| compound | space group | case | theory | remark | result |
|---|---|---|---|---|---|
| wurtzite GaN | P63mc | Si on Ga's site next to a vacancy of Ga, net spin 2 μB at charge 0 and 1 μB at charge -1 | DD-r2SCAN + one-dimensional multiphonon theory with HSE06 coupling | the spin is unsure; from an extrapolated curve; such values missed their lab check badly, and real capture can be far faster | electron trapping cross-section at room temperature, direct multiphonon mechanism, trap charge 0 before capture 4.6e-24 cm² |
| α-Al2O3 | - | pair made of C incorporated on the Al sublattice and a vacant O site (CAl–VO), net spin moment: 1 μB for charge 0, 2 μB for charge -1 | HISS + one-dimensional multiphonon theory with HSE06 coupling | it has rearranged away from the named sites; one charge is never the lowest (negative U); the same atoms are lower as another defect; the carrier changes its orbital on the way; one vibration describes it poorly; from an extrapolated curve; such values missed their lab check badly, and real capture can be far faster | electron trapping cross-section at room temperature, direct multiphonon mechanism, trap charge 0 before capture 3e-14 cm² |
| monoclinic HfO2 | P21/c | La on Hf's site next to interstitial Cu, net spin 1 μB at charge +1 and 0 μB at charge 0 | HISS + one-dimensional multiphonon theory with HSE06 coupling | one vibration describes it poorly; other routes probably dominate; such values missed their lab check badly, and real capture can be far faster | electron trapping cross-section at room temperature, direct multiphonon mechanism, trap charge +1 before capture 9.8e-24 cm² |